First-principles data

DD-RSH-CAM predicts that Ir on Nb's site in ferroelectric LiNbO3 (R3c) (remark: a charge may not be stable) has a zero-phonon line energy E_ZPL for capture of a hole by the defect with charge -1 of 3.22 eV, a lattice relaxation energy for hole capture by the -1 charge state of 0.95 eV, a mean phonon energy ħω for hole capture at q = -1 of 84 meV, a Huang–Rhys factor S (lower bound, hole capture, q = -1) of 11.3, a classical barrier height E_b for nonradiative h⁺ capture at q = -1 of 1.36 eV and an E_em (radiative h⁺ capture, initial charge -1) of 2.27 eV.
DD-RSH-CAM predicts that Coᵢ in Ge₄Se₃S (P-1) (alloy with ordered site occupancies) (remark: a lower state may be missing; a less sure level; a charge may not be stable; this method missed its lab check on levels) has a zero-phonon line energy E_ZPL for capture of a hole by the defect with charge +1 of 1.05 eV, a lattice relaxation energy for hole capture by the +1 charge state of 0.68 eV, a mean phonon energy ħω for hole capture at q = +1 of 12 meV, a Huang–Rhys factor S (lower bound, hole capture, q = +1) of 56.1 and a classical barrier height E_b for nonradiative h⁺ capture at q = +1 of 0.05 eV.
r2SCAN+rVV10 with HSE06 band edges predicts that Tiᵢ in orthorhombic antimony selenide (remark: a lower state may be missing; a charge may not be stable) has a zero-phonon line energy E_ZPL for capture of a hole by the defect with charge +3 of 0.81 eV, a lattice relaxation energy for hole capture by the +3 charge state of 0.30 eV, a mean phonon energy ħω for hole capture at q = +3 of 19 meV, a Huang–Rhys factor S (lower bound, hole capture, q = +3) of 15.3, a classical barrier height E_b for nonradiative h⁺ capture at q = +3 of 0.22 eV and a FWHM at room temperature of the luminescence from hole capture by a centre of charge +3 of 0.30 eV.
HSE06 gives Co_Zn in zinc-blende ZnS (F-43m) (remark: this method missed its lab check on levels) a zero-phonon line energy E_ZPL for capture of a hole by the defect with charge -1 of 3.03 eV, a lattice relaxation energy for hole capture by the -1 charge state of 0.29 eV, a mean phonon energy ħω for hole capture at q = -1 of 27 meV, a Huang–Rhys factor S (lower bound, hole capture, q = -1) of 10.9, a classical barrier height E_b for nonradiative h⁺ capture at q = -1 of 6.44 eV and an E_em (radiative h⁺ capture, initial charge -1) of 2.74 eV.
r2SCAN with HSE06 band edges gives Ta on Al's site in Ga3AlP4 (P-43m) (an ordered alloy) a ZPL position for electron capture by a center of charge +1 of 1.33 eV, a relaxation energy E_rel (electron capture, initial charge +1) of 0.11 eV and a FWHM at room temperature of the luminescence from electron capture by a centre of charge +1 of 0.17 eV.
HSE06 gives Niᵢ in alpha-bismuth telluride (remark: a lower state may be missing; a charge may not be stable; this method missed its lab check on levels) a ZPL position for electron capture by a center of charge +2 of 0.71 eV, a relaxation energy E_rel (electron capture, initial charge +2) of 0.15 eV, a mean energy of the phonons coupled to electron capture by a center of charge +2 of 12 meV, a S (Huang–Rhys, lower bound) for e⁻ capture at q = +2 of 12.2, a classical barrier for nonradiative electron capture in the +2 charge state of 0.53 eV and an emission maximum assuming radiative electron capture by a center of charge +2 of 0.56 eV.
HSE06 gives Taᵢ in Bi₃SbTe₆ (R-3m) (alloy with ordered site occupancies) (remark: a charge may not be stable; a lower state may be missing; this method missed its lab check on levels) a zero-phonon line energy E_ZPL for capture of a hole by the defect with charge +2 of 0.43 eV, a lattice relaxation energy for hole capture by the +2 charge state of 0.16 eV, a mean phonon energy ħω for hole capture at q = +2 of 11 meV, a Huang–Rhys factor S (lower bound, hole capture, q = +2) of 14.0, a classical barrier height E_b for nonradiative h⁺ capture at q = +2 of 0.12 eV and an E_em (radiative h⁺ capture, initial charge +2) of 0.27 eV.